orthorhombic NbNa2SbO6 (space group Imma) | r2SCAN meta-GGA | density: 4.27 g/cm³ | energy above competing phases: 78 meV/atom | cohesive energy: 5.00 eV/atom